Computed values

Compound	Symmetry	System	Functional	Remark	Result
HfZr₅N₆	P6̄m2, #187	(101̄0)-plane biaxial strain: +2%, cell clamped out of plane	r2SCAN meta-GGA	-	near-Fermi-level density of states (DOS, window half-width ≈ 0.4 eV) 0.282 states/eV per atom; energy difference ΔE with respect to the unstrained lattice 18.12 meV atom⁻¹; average in-plane normal stress (+ tensile, − compressive) 11.84 GPa
HfWN₂	C2/m, #12	-	AM05	-	near-Fermi-level density of states (DOS, window half-width ≈ 0.4 eV) 0.318 states/eV per atom
Ti₂Pt₃SSe₉	P3m1, #156	-	optB88-vdW	doubtful	near-Fermi-level density of states (DOS, window half-width ≈ 0.4 eV) 0.312 states/eV per atom
ordered VW₀.₅Mo₀.₅S₄	P6̄m2, #187	(0001)-plane biaxial strain: -3%, cell clamped out of plane	PBE+D3(BJ)	-	near-Fermi-level density of states (DOS, window half-width ≈ 0.4 eV) 0.352 states/eV per atom; near-EF spin polarization -8.60 %; maximum local spin moment 0.449 μ_B; energy difference ΔE with respect to the unstrained lattice 27.12 meV atom⁻¹; average in-plane normal stress (+ tensile, − compressive) -8.799 GPa
HfW₂VO₈	P4̄m2, #115	-	r2SCAN meta-GGA	-	near-Fermi-level density of states (DOS, window half-width ≈ 0.4 eV) 0.343 states/eV per atom; near-EF spin polarization 9.97 %; maximum local spin moment 1.868 μ_B
W3MoS4Te4	Pm	-	vdW-DF-C09	-	near-Fermi-level density of states (DOS, window half-width ≈ 0.4 eV) 0.286 states/eV per atom
ZrB₁₂	Fm3̄m, #225	-	RPBE	-	near-Fermi-level density of states (DOS, window half-width ≈ 0.4 eV) 0.101 states/eV per atom
Ta2NbBiO10	Pm	-	DFT (PBEsol)	doubtful	near-Fermi-level density of states (DOS, window half-width ≈ 0.4 eV) 0.151 states/eV per atom
Ti2CN	Cmmm	+3.6% shear strain between [001] and [100]	DFT-LDA	-	near-Fermi-level density of states (DOS, window half-width ≈ 0.4 eV) 0.323 states/eV per atom
InAl₅N₅P	P3m1, #156	-	r2SCAN meta-GGA	-	near-Fermi-level density of states (DOS, window half-width ≈ 0.4 eV) 0.040 states/eV per atom
NbMo₇N₈	P3m1, #156	-	r2SCAN meta-GGA	-	near-Fermi-level density of states (DOS, window half-width ≈ 0.4 eV) 0.421 states/eV per atom
MnFeNi₂	Pmmm, #47	in the unit cell of MnFePt₂	DFT (PBEsol)	-	near-Fermi-level density of states (DOS, window half-width ≈ 0.4 eV) 0.944 states/eV per atom; maximum local spin moment 3.585 μ_B